Calculated properties

1. Co$_2$PdS$_4$ (Imma): DFT (r2SCAN) energy of formation -0.44 eV/atom
2. VMoCoAgZnSi (P1): DFT (r2SCAN) energy of formation -0.22 eV/atom